First-principles data

Crystal  Space group  System  Method  Remark  Result
Nb4N5  I4/m  (100) surface, 10.2 Å film  HISS+SOC  -  DOS near E_F (about ±0.2 eV) 0.213 states/eV per atom
BaCuSn  #129  -  BEEF-vdW  -  DOS near E_F (about ±0.2 eV) 0.643 states/eV per atom
Hf₅Ga  #65  -  SCAN+rVV10  -  DOS near E_F (about ±0.2 eV) 1.016 states/eV per atom
Ti₂Ni₃Cu₃  #155  (101̄0)-oriented surface, 7.8 Å film  PBEsol  -  DOS near E_F (about ±0.2 eV) 0.707 states/eV per atom
K₂NaZnF₆  -  (110) film, about 9 Å thick, with Br for the outermost F  HSE06  -  DOS near E_F (about ±0.2 eV) 0.046 states/eV per atom
PtPd₅  #187  -  r²SCAN+SOC  -  DOS near E_F (about ±0.2 eV) 2.000 states/eV per atom
CrRh₄  -  (110) film, about 13 Å thick ({210} on the underlying cubic axes), with Ir for the outermost Rh  r2SCAN  doubtful  DOS near E_F (about ±0.2 eV) 1.187 states/eV per atom; degree of spin polarisation around E_F 15.32 %; max. atomic spin moment m_s 2.811 μ_B
bcc strontium  -  (111)-oriented surface, 5.4 Å film  WC  -  DOS near E_F (about ±0.2 eV) 0.664 states/eV per atom
TaNbSi  -  (110) film, about 9 Å thick ({112} on the underlying tetragonal axes), with W for the outermost Ta  AM05  -  DOS near E_F (about ±0.2 eV) 0.765 states/eV per atom
Y₂Ni₂Ga  #71  (100)-oriented surface, 6.2 Å film  r2SCAN  -  DOS near E_F (about ±0.2 eV) 0.786 states/eV per atom
VTlF₂  #166  -  r²SCAN+D3(BJ)-ATM  -  DOS near E_F (about ±0.2 eV) 0.200 states/eV per atom; degree of spin polarisation around E_F 3.07 %; max. atomic spin moment m_s 2.439 μ_B
Ba2Mg2Ga  C2/c  -  HSE06  -  DOS near E_F (about ±0.2 eV) 0.502 states/eV per atom
Mg₄HfAg₅  #123  -  HSE06  -  DOS near E_F (about ±0.2 eV) 0.374 states/eV per atom
Y4BiTe3  I4/mmm  (100) surface, 9.2 Å film  r2SCAN  doubtful  DOS near E_F (about ±0.2 eV) 0.470 states/eV per atom
GeSi₆C  #160  -  BLYP  -  DOS near E_F (about ±0.2 eV) 0.041 states/eV per atom
Ti5In4  I4/mmm  (110) surface, 7.1 Å film  LDA  -  DOS near E_F (about ±0.2 eV) 1.378 states/eV per atom